Computed values

gas-phase ion-pair formation e⁻ + InCl2(OEt) → InCl2⁻ + OEt⁺ (rearranged) + e⁻ by r2SCAN-D4//ωB97X-D3(BJ) (remark: not checked against measurements) → thermodynamic energy threshold E_thr at 0 K 5.90 eV
the gas-phase ion-pair formation e⁻ + CoMe(CO) → CoMe⁻ + CO⁺ + e⁻ by PBE0-D3(BJ)//ωB97X-D3(BJ) (remark: not checked against measurements; a ground state's spin is unsure) → thermodynamic energy threshold E_thr at 0 K 14.89 eV
polar dissociation of an isolated TiCl₄ molecule to TiCl₃⁺ and Cl⁻ by electron impact by CCSD(T)//ωB97X-D3(BJ) (remark: not checked against measurements; some of this molecule's thresholds have a large triples correction) → thermodynamic energy threshold E_thr at 0 K 9.30 eV
gas-phase dissociative ionization e⁻ + AlF3(NHMe2) → AlF3⁺ + HNMe2 + 2 e⁻ by CCSD(T)//ωB97X-D3(BJ) (remark: not checked against measurements) → thermodynamic energy threshold E_thr at 0 K 16.51 eV
gas-phase ion-pair formation e⁻ + Zn(OtBu) → Zn⁺ + OtBu⁻ + e⁻ by B2GP-PLYP-D3(BJ)//ωB97X-D3(BJ) (remark: not checked against measurements) → thermodynamic energy threshold E_thr at 0 K 8.82 eV
polar dissociation of an isolated MoFCl₄ molecule to MoFCl₃⁺ and Cl⁻ by electron impact by CCSD(T)//ωB97X-D3(BJ) (remark: not checked against measurements; some of this molecule's thresholds have a large triples correction) → thermodynamic energy threshold E_thr at 0 K 7.51 eV
the gas-phase dissociative electron attachment e⁻ + MoCl2(PMe3) → MoCl(PMe3) + Cl⁻ by PBE0-D3(BJ)//ωB97X-D3(BJ) (remark: not checked against measurements) → thermodynamic energy threshold E_thr at 0 K 0.53 eV
dissociative (e,2e) reaction of gas-phase SnCl₃(OCH₂CF₃) leading to atomic Cl and rearranged SnCl₂(OCH₂CF₃)⁺ by ωB97M-V//ωB97X-D3(BJ) (remark: not checked against measurements) → thermodynamic energy threshold E_thr at 0 K 11.71 eV
gas-phase ion-pair formation e⁻ + W(NtBu)(NMe2) → W(NtBu)⁺ + NMe2⁻ + e⁻ by PBE0-D3(BJ)//ωB97X-D3(BJ) (remark: not checked against measurements; a ground state's spin is unsure) → thermodynamic energy threshold E_thr at 0 K 9.52 eV
the gas-phase dissociative electron attachment e⁻ + Ru(MeCp)2 → Ru(MeCp) + MeCp⁻ by ωB97M-V//ωB97X-D3(BJ) (remark: not checked against measurements) → thermodynamic energy threshold E_thr at 0 K 4.26 eV
WSF⁻ formation by electron attachment to gas-phase WSF₂ with loss of a neutral fluorine atom by r2SCAN-D4//ωB97X-D3(BJ) (remark: not checked against measurements; a ground state's spin is unsure) → thermodynamic energy threshold E_thr at 0 K 4.52 eV
the gas-phase ion-pair formation e⁻ + YMe → Y⁺ + CH3⁻ + e⁻ by CCSD(T)//ωB97X-D3(BJ) (remark: not checked against measurements; a ground state's spin is unsure) → thermodynamic energy threshold E_thr at 0 K 8.94 eV